crystal & space group & functional & volume per atom [A^3/atom] \\
\hline
HPSr2 & #225 & r²SCAN+rVV10 & 23 \\